{"formula": "HfO2/SiO2/Si(001)", "case": "O atom (bonded to 2 Si at 1.62 to 1.63 Å with an angle of 139°; 2.9 Å from the defect's centre; 0.7 Å into the amorphous SiO2 from the Si/SiO2 interface at the channel's upper face) at a Si dangling bond (backed by two Si and one O) with added SH (charge 0; at the Si/SiO2 interface at the channel's upper face) in a stack", "xc": "r²SCAN ΔSCF on HSE06 geometries", "remark": "atoms' shifts narrowly missed their lab check; one small model of the interface", "core-level O 1s binding-energy shift (relative to the mean line inside the amorphous SiO2 on the channel's upper face without the defect) [eV]": -0.58}
{"formula": "orthorhombic Hf0.5Zr0.5O2(100) on amorphous SiO2", "case": "O atom (bonded to 2 Si at 1.69 to 1.70 Å, 1 Hf at 2.52 Å and 1 Zr at 2.79 Å; 2.8 Å from the defect's centre; 0.4 Å into the amorphous SiO2 from the interface) at an O vacancy with added Cl (charge +1; 0.1 Å into the amorphous SiO2 from the interface) in a stack", "xc": "HSE06 ΔSCF", "remark": "atoms' shifts narrowly missed their lab check; one small model of the interface; the alloy is an ordered stand-in", "core-level O 1s binding-energy shift (relative to the same atom without the defect) [eV]": -0.15}
{"formula": "amorphous In-Zn oxide (In:Zn = 1:1)", "case": "O atom (neighbours In at 2.11 Å (which has 5 O), In at 2.12 Å (6 O), In at 2.15 Å (4 O); 2.46 Å from the defect) at interstitial H (charge -1; as H on metal; nearest metals In at 1.9 Å, In at 2.0 Å, In at 2.6 Å, In at 3.2 Å and In at 3.5 Å)", "xc": "r²SCAN ΔSCF", "remark": "not checked against measurements; a learned potential made the glass; usually not the lowest form at this charge; without the cell's charged background, about 0.2 eV higher per unit of positive charge", "core-level O 1s binding-energy shift (relative to its element's mean in the defect-free film) [eV]": -0.42}
{"formula": "bare Ir(111)", "case": "O atom (in C10H9Co2O4; bonded to C; O-C 1.14 Å; one of 2 alike) of reacted dicobalt hexacarbonyl tert-butylacetylene (split into C10H9Co2O4 (on Ir), 2 × CO (on Ir) and H (on Ir)), coverage 0.63 per nm²", "xc": "RPBE ΔSCF on r²SCAN+rVV10 geometries", "remark": "not checked against measurements; other products may be lower; a charge-transfer final state, so the main line may lie higher", "core-level O 1s binding-energy shift (relative to O bonded to C in gaseous CCTBA, after adding the adsorbate-free surface's work function) [eV]": -1.73}
{"formula": "amorphous HfO2 on monolayer WSe2", "case": "O atom (bonded to 3 Hf at 2.07 to 2.19 Å; 4.1 Å from the defect's centre; 3.0 Å into the amorphous HfO2 from the interface) at an O vacancy (charge +2; 1.5 Å into the amorphous HfO2 from the interface) in a stack", "xc": "HSE06 ΔSCF on HSE06+D3(BJ) geometries", "remark": "atoms' shifts narrowly missed their lab check; one small model of the interface; includes a wider rearrangement of the stack", "core-level O 1s binding-energy shift (relative to the same atom without the defect) [eV]": 0.75}
{"formula": "bixbyite In2O3", "sg": "Ia-3", "case": "Mo on In's site next to Zn on In's site, charge +2, on the In site with 6 O at 2.13 to 2.23 Å, atom: O with 1 Mo at 1.81 Å and 2 In at 2.38 Å, 1.8 Å from the defect", "xc": "PBEsol ΔSCF on r²SCAN geometries", "remark": "such values missed their lab check", "core-level O 1s binding-energy shift (relative to the perfect crystal) [eV]": 1.41}
{"formula": "indium zinc oxide (amorphous, 1 In per 5 Zn)", "case": "O atom (neighbours Zn at 1.95 Å (which has 4 O), Zn at 1.98 Å (4 O), In at 2.13 Å (5 O), In at 2.28 Å (5 O); 2.48 Å from the defect) at an O vacancy (charge 0; the missing O was bonded to 2 In and 2 Zn; nearest metals Zn at 1.7 Å, In at 1.9 Å, In at 2.3 Å, Zn at 2.3 Å and Zn at 2.9 Å)", "xc": "LAK ΔSCF on r²SCAN geometries", "remark": "not checked against measurements; a learned potential made the glass; it may ionize in a larger cell", "core-level O 1s binding-energy shift (relative to its element's mean in the defect-free film) [eV]": 0.14}
{"formula": "bare Ni(111)", "case": "O atom (in C5MoO5; bonded to C; one of 2 alike) of reacted Mo(CO)6 (split into C5MoO5 (on Ni) and CO (on Ni)), coverage 1.20 per nm²", "xc": "r²SCAN ΔSCF on r²SCAN+rVV10 geometries", "remark": "not checked against measurements; other products may be lower; a charge-transfer final state, so the main line may lie higher", "core-level O 1s binding-energy shift (relative to O bonded to C in gaseous hexacarbonylmolybdenum, after adding the adsorbate-free surface's work function) [eV]": -2.58, "final-state (screening) part of the O 1s shift (relative to O bonded to C in gaseous hexacarbonylmolybdenum, after adding the adsorbate-free surface's work function) [eV]": -2.33}
{"formula": "nitrided SiO2 film on the Si(001) substrate", "case": "O atom (bonded to 2 Si at 1.61 to 1.63 Å with an angle of 142°; 2.1 Å from the defect's centre; 5.5 Å into the amorphous SiO2 from the other interface) at a Si dangling bond (backed by three O) with added Cl (charge 0; 5.7 Å into the amorphous SiO2 from the interface) in a stack", "xc": "HSE06 ΔSCF", "remark": "atoms' shifts narrowly missed their lab check; one small model of the interface", "core-level O 1s binding-energy shift (relative to the mean line inside the amorphous SiO2 without the defect) [eV]": 0.39}
{"formula": "zinc-blende InP", "sg": "F-43m", "case": "N on P's site next to O on P's site, charge +1, atom: O with 3 In at 2.22 to 2.23 Å, part of the defect", "xc": "HSE06 ΔSCF on r²SCAN geometries", "remark": "such values missed their lab check; one k-point can split like atoms by about 0.3 eV", "core-level O 1s binding-energy shift (relative to O on P's site at charge +1) [eV]": -0.45}
{"formula": "amorphous In-Zn oxide (In:Zn = 1:2)", "case": "O atom (neighbours Zn at 2.02 Å (which has 4 O), Zn at 2.02 Å (4 O), Zn at 2.05 Å (4 O), In at 2.15 Å (5 O); 1.66 Å from the defect) at an O vacancy (charge +2; the missing O was bonded to 1 In and 3 Zn; nearest metals Zn at 1.8 Å, In at 2.5 Å, Zn at 2.5 Å, Zn at 2.6 Å and In at 3.3 Å)", "xc": "HSE06 ΔSCF on r²SCAN geometries", "remark": "not checked against measurements; a learned potential made the glass; includes a lasting rearrangement of the glass; without the cell's charged background, about 0.2 eV higher per unit of positive charge", "core-level O 1s binding-energy shift (relative to its element's mean in the defect-free film) [eV]": 0.63}
{"formula": "magnesium monoxide", "case": "Al-on-Mg substitution paired with an O-site vacancy (Al_Mg–V_O), charge +1, atom: O with 1 Al at 1.94 Å and 5 Mg at 2.12 to 2.26 Å, 1.9 Å from the defect", "xc": "r²SCAN ΔSCF", "remark": "such values missed their lab check", "core-level O 1s binding-energy shift (relative to the perfect crystal) [eV]": 0.78, "initial-state part of the O 1s shift (relative to the perfect crystal) [eV]": 0.83, "final-state (screening) part of the O 1s shift (relative to the perfect crystal) [eV]": -0.05}
{"formula": "amorphous oxide with a metal composition of In:Ga:Zn = 1:1:2", "case": "O atom (neighbours Zn at 1.95 Å (which has 4 O), In at 2.12 Å (6 O), In at 2.14 Å (5 O), In at 2.29 Å (6 O)), non-defective cell, melt-quench realization 7", "xc": "LAK ΔSCF on r²SCAN geometries", "remark": "not checked against measurements; a learned potential made the glass", "core-level O 1s binding-energy shift (relative to its element's mean in the defect-free film) [eV]": -0.29}
{"formula": "a-Al2O3 on a-InGaZn4O7", "case": "O atom (bonded to 3 Al at 1.85 to 1.94 Å; 5.0 Å from the defect's centre; 0.6 Å into the amorphous Al2O3 from the interface) at an O vacancy (charge +2; 1.0 Å into the amorphous InGaZn4O7 from the interface) in a stack", "xc": "HSE06 ΔSCF", "remark": "atoms' shifts narrowly missed their lab check; one small model of the interface; includes a wider rearrangement of the stack", "core-level O 1s binding-energy shift (relative to the mean line inside the amorphous Al2O3 without the defect) [eV]": 1.34}
{"formula": "indium zinc oxide (amorphous, 2 In per 1 Zn)", "case": "hydroxyl's O at two interstitial H from a split H2 (charge 0)", "xc": "LAK ΔSCF on r²SCAN geometries", "remark": "a learned potential made the glass", "core-level O 1s binding-energy shift (relative to its element's mean in the defect-free film, mean over 4 sites) [eV]": 1.76, "core-level O 1s binding-energy shift (relative to its element's mean in the defect-free film, lowest of 4 sites) [eV]": 1.32, "core-level O 1s binding-energy shift (relative to its element's mean in the defect-free film, highest of 4 sites) [eV]": 2.09, "scatter (1σ) of the core-level O 1s binding-energy shift (over 4 sites) [eV]": 0.32}
{"formula": "amorphous In-Ga-Zn oxide (In:Ga:Zn = 2:1:3)", "case": "O atom (neighbours Zn at 1.91 Å (which has 4 O), In at 2.06 Å (5 O), In at 2.14 Å (4 O); 3.15 Å from the defect) at an O vacancy (charge 0; the missing O was bonded to 1 In and 3 Zn; nearest metals In at 1.4 Å, Zn at 1.9 Å, Zn at 2.0 Å, Zn at 2.2 Å and Zn at 3.2 Å)", "xc": "LAK ΔSCF on r²SCAN geometries", "remark": "not checked against measurements; a learned potential made the glass", "core-level O 1s binding-energy shift (relative to its element's mean in the defect-free film) [eV]": -0.34}
{"formula": "a-HfO2 on a-InGaZn4O7", "case": "O atom (bonded to 1 Ga at 1.84 Å, 1 Zn at 1.99 Å and 1 In at 2.15 Å; 2.0 Å from the defect's centre; 1.9 Å into the amorphous InGaZn4O7 from the interface) at a Zn vacancy with added H (charge -1; 1.4 Å into the amorphous InGaZn4O7 from the interface) in a stack", "xc": "PBEsol ΔSCF on HSE06 geometries", "remark": "atoms' shifts narrowly missed their lab check; one small model of the interface; includes a wider rearrangement of the stack; the passivant doesn't stay bonded at the defect", "core-level O 1s binding-energy shift (relative to the mean line inside the amorphous InGaZn4O7 without the defect) [eV]": -0.06, "initial-state part of the O 1s shift (relative to the mean line inside the amorphous InGaZn4O7 without the defect) [eV]": -0.35, "final-state (screening) part of the O 1s shift (relative to the mean line inside the amorphous InGaZn4O7 without the defect) [eV]": 0.29}
{"formula": "a-Al2O3 on a-In3GaZn2O8", "case": "O atom (bonded to 1 H at 0.99 Å, 1 Zn at 2.00 Å and 2 In at 2.17 to 2.18 Å; bonded to the added H; 7.3 Å into the amorphous In3GaZn2O8 from the interface) at interstitial H (charge +1; 6.8 Å into the amorphous In3GaZn2O8 from the interface) in a stack", "xc": "HSE06 ΔSCF", "remark": "atoms' shifts narrowly missed their lab check; one small model of the interface", "core-level O 1s binding-energy shift (relative to the mean line inside the amorphous In3GaZn2O8 without the defect) [eV]": 1.48}
{"formula": "amorphous SiO2 on amorphous InGaZnO4 (model 2)", "case": "O atom (bonded to 1 Ga at 1.85 Å, 1 Zn at 2.01 Å and 1 In at 2.13 Å; 3.1 Å from the defect's centre; 4.5 Å into the amorphous InGaZnO4 from the interface) at an O vacancy with added F (charge +1; 1.9 Å into the amorphous InGaZnO4 from the interface) in a stack", "xc": "PBEsol ΔSCF on HSE06 geometries", "remark": "atoms' shifts narrowly missed their lab check; one small model of the interface", "core-level O 1s binding-energy shift (relative to the mean line inside the amorphous InGaZnO4 without the defect) [eV]": 0.09, "initial-state part of the O 1s shift (relative to the mean line inside the amorphous InGaZnO4 without the defect) [eV]": 0.20, "final-state (screening) part of the O 1s shift (relative to the mean line inside the amorphous InGaZnO4 without the defect) [eV]": -0.11}
{"formula": "Si(100)-(2×1) with every dimer capped by one NH2 and one H, the NH2 groups aligned on one side of the row", "case": "O atom (bonded to C and Al; accepting an H bond from N) of intact adsorbed AlMe2(OiPr), surface coverage 0.85 nm⁻²", "xc": "PBEsol ΔSCF on r²SCAN+rVV10 geometries", "remark": "not checked against measurements", "core-level O 1s binding-energy shift (relative to O bonded to C and Al in gaseous AlMe2(OiPr)) [eV]": -2.15}
{"formula": "indium zinc oxide (amorphous, 5 In per 1 Zn)", "case": "O atom (of those within 4 Å) whose 1s level changes most at an O vacancy (charge 0)", "xc": "LAK ΔSCF on r²SCAN geometries", "remark": "not checked against measurements; a learned potential made the glass; most sites may ionize in a larger cell; some sites aren't minima in HSE06; some sites include a lasting rearrangement of the glass", "core-level O 1s binding-energy shift (relative to its element's mean in the defect-free film, mean over 21 sites) [eV]": 0.03, "core-level O 1s binding-energy shift (relative to its element's mean in the defect-free film, lowest of 21 sites) [eV]": -0.96, "core-level O 1s binding-energy shift (relative to its element's mean in the defect-free film, highest of 21 sites) [eV]": 0.58, "scatter (1σ) of the core-level O 1s binding-energy shift (over 21 sites) [eV]": 0.39, "core-level O 1s binding-energy shift (relative to its element's mean in the defect-free film, mean over the 3 sites where it's bonded to 2 In and 2 Zn) [eV]": -0.02, "core-level O 1s binding-energy shift (relative to its element's mean in the defect-free film, mean over the 4 sites where it's bonded to 3 In) [eV]": -0.50}
{"formula": "amorphous Ga-Zn oxide (Ga:Zn = 1:2)", "case": "O atom (of a hydroxyl; neighbours Zn at 1.97 Å (which has 4 O), Zn at 2.07 Å (4 O), Zn at 2.08 Å (4 O); H at 0.973 Å; 0.97 Å from the defect) at interstitial H (charge +1; as a hydroxyl; nearest metals Zn at 2.5 Å, Zn at 2.5 Å, Zn at 2.5 Å, Zn at 2.8 Å and Zn at 2.8 Å)", "xc": "HSE06 ΔSCF on r²SCAN geometries", "remark": "a learned potential made the glass; without the cell's charged background, about 0.2 eV higher per unit of positive charge", "core-level O 1s binding-energy shift (relative to its element's mean in the defect-free film) [eV]": 2.37}
{"formula": "gallium zinc oxide (amorphous, 1 Ga per 5 Zn)", "case": "O atom (neighbours Ga at 1.85 Å (which has 4 O), Zn at 1.97 Å (4 O), Zn at 2.01 Å (4 O), Zn at 2.03 Å (3 O); 3.35 Å from the defect) at an O vacancy (charge 0; the missing O was bonded to 4 Zn; nearest metals Zn at 1.5 Å, Zn at 1.7 Å, Zn at 2.4 Å, Zn at 2.9 Å and Zn at 3.0 Å)", "xc": "LAK ΔSCF on r²SCAN geometries", "remark": "not checked against measurements; a learned potential made the glass; includes a lasting rearrangement of the glass", "core-level O 1s binding-energy shift (relative to its element's mean in the defect-free film) [eV]": 0.21}
{"formula": "amorphous oxide with a metal composition of In:Ga:Zn = 1:2:1", "case": "O atom (of a hydroxyl; neighbours In at 2.20 Å (which has 5 O), In at 2.20 Å (6 O), Ga at 2.29 Å (5 O); H at 0.994 Å; 0.99 Å from the defect) at interstitial H (charge -1; as a hydroxyl; nearest metals In at 2.6 Å, In at 2.6 Å, Ga at 2.7 Å, Ga at 2.8 Å and Ga at 3.0 Å)", "xc": "LAK ΔSCF on r²SCAN geometries", "remark": "a learned potential made the glass; metals trap two of the electrons, and in HSE06 such forms are almost never as stable as charge +1; includes a lasting rearrangement of the glass; without the cell's charged background, about 0.2 eV higher per unit of positive charge", "core-level O 1s binding-energy shift (relative to its element's mean in the defect-free film) [eV]": 0.95}
{"formula": "hydroxylated hexagonal La2O3(0001), with 10.0 OH per nm²", "case": "O atom (bonded to H and C; donating an H bond to O) of intact adsorbed acetic acid, coverage 0.83 per nm²", "xc": "HSE06 ΔSCF on r²SCAN+rVV10 geometries", "remark": "not checked against measurements; one of several forms of this termination; the surface is metastable, as it has a lower form; at best metastable, as a reacted form is lower; a bond of the surface opens; a little less sure, as it converged slowly", "core-level O 1s binding-energy shift (relative to O bonded to H and C in gaseous AcOH) [eV]": -4.51}
{"formula": "amorphous Ga2O3", "case": "O atom (neighbours Ga at 1.87 Å (which has 4 O), Ga at 1.94 Å (6 O), Ga at 1.94 Å (3 O); 2.71 Å from the defect) at interstitial H (charge -1; as H on metal; nearest metals Ga at 1.5 Å, Ga at 2.6 Å, Ga at 3.4 Å, Ga at 3.4 Å and Ga at 3.5 Å)", "xc": "LAK ΔSCF on r²SCAN geometries", "remark": "not checked against measurements; a learned potential made the glass; usually not the lowest form at this charge; without the cell's charged background, about 0.2 eV higher per unit of positive charge", "core-level O 1s binding-energy shift (relative to its element's mean in the defect-free film) [eV]": -0.10}
{"formula": "indium gallium oxide (amorphous, 2 In per 1 Ga)", "case": "O atom (of a hydroxyl; neighbours In at 2.11 Å (which has 6 O), In at 2.14 Å (6 O), In at 2.35 Å (6 O); H at 0.975 Å; 0.97 Å from the defect) at interstitial H (charge -1; as a hydroxyl; nearest metals In at 2.4 Å, In at 2.5 Å, In at 2.5 Å, In at 2.6 Å and Ga at 3.0 Å)", "xc": "LAK ΔSCF on r²SCAN geometries", "remark": "a learned potential made the glass; metals trap two of the electrons, and in HSE06 such forms are almost never as stable as charge +1; includes a lasting rearrangement of the glass; without the cell's charged background, about 0.2 eV higher per unit of positive charge", "core-level O 1s binding-energy shift (relative to its element's mean in the defect-free film) [eV]": 1.47}
{"formula": "hydroxylated α-Al2O3(0001) (15.3 bridging OH/nm²)", "case": "O atom (in a molecule with no bond to the surface; bonded to C; one of 6 alike) of intact adsorbed dicobalt hexacarbonyl tert-butylacetylene, surface coverage 0.73 nm⁻²", "xc": "PBEsol ΔSCF on r²SCAN+rVV10 geometries", "remark": "not checked against measurements; less sure, as electrons probably drifted into a level that the hole pulls down", "core-level O 1s binding-energy shift (relative to O bonded to C in gaseous CCTBA) [eV]": -0.97}
{"formula": "ZrO2(-111) (monoclinic, hydroxylated, bridging OH at 4.5 nm⁻²)", "case": "O atom (bonded to Mo; accepting an H bond from O) of intact adsorbed MoOCl4, surface coverage 0.75 nm⁻²", "xc": "r²SCAN ΔSCF on r²SCAN+rVV10 geometries", "remark": "not checked against measurements; a bond of the surface opens", "core-level O 1s binding-energy shift (relative to O bonded to Mo in gaseous MoOCl4) [eV]": -2.88, "initial-state part of the O 1s shift (relative to O bonded to Mo in gaseous MoOCl4) [eV]": -1.40, "final-state (screening) part of the O 1s shift (relative to O bonded to Mo in gaseous MoOCl4) [eV]": -1.48}
{"formula": "rutile titanium(IV) oxide", "sg": "P42/mnm", "case": "Pd-on-Ti substitution (Pd_Ti), charge 0, atom: O with 2 Ti at 1.94 to 1.97 Å and 1 Pd at 1.99 Å, 2.0 Å from the defect", "xc": "HSE06 ΔSCF on r²SCAN geometries", "remark": "such values missed their lab check", "core-level O 1s binding-energy shift (relative to the perfect crystal) [eV]": 0.14}
{"formula": "HfO2/Si(001) stack", "case": "O atom (bonded to 1 Si at 1.59 Å and 1 Hf at 2.08 Å with an angle of 143°; 3.4 Å from the defect's centre; 1.0 Å into the amorphous HfO2 from the interface) at a Si dangling bond (backed by two Si and one O) with P in place of the Si (charge -2; 0.4 Å into the Si from the interface) in a stack", "xc": "PBEsol ΔSCF on HSE06 geometries", "remark": "atoms' shifts narrowly missed their lab check; one small model of the interface; includes a wider rearrangement of the stack", "core-level O 1s binding-energy shift (relative to the same atom without the defect) [eV]": -1.75, "initial-state part of the O 1s shift (relative to the same atom without the defect) [eV]": -1.65, "final-state (screening) part of the O 1s shift (relative to the same atom without the defect) [eV]": -0.10}
{"formula": "a-HfO2 on a-SiO2", "case": "O atom (bonded to 1 Si at 1.63 Å and 2 Hf at 2.15 to 2.17 Å; 4.7 Å from the defect's centre; 0.2 Å into the amorphous SiO2 from the interface) at an O vacancy with added 2 F (charge 0; 0.8 Å into the amorphous HfO2 from the interface) in a stack", "xc": "PBEsol ΔSCF on HSE06 geometries", "remark": "atoms' shifts narrowly missed their lab check; one small model of the interface; includes a wider rearrangement of the stack", "core-level O 1s binding-energy shift (relative to the same atom without the defect) [eV]": 0.81, "initial-state part of the O 1s shift (relative to the same atom without the defect) [eV]": 0.91, "final-state (screening) part of the O 1s shift (relative to the same atom without the defect) [eV]": -0.10}